Computed values

The (001) surface of Au4Cu (C2/m) (5.8 Å film) was studied in DFT (PBE), where its surface energy equals 0.72 J m-2. In experiments on Cu0.2Au0.8 (alloy), the mean surface energy is 1.14 J/m² (1123 K).
The (0001) surface of layered hexagonal AlN (P63/mmc) (10.5 Å film) was studied in DFT-LDA (remark: doubtful: it includes the strain energy of another functional's geometry), where its surface energy equals 1.18 J m-2.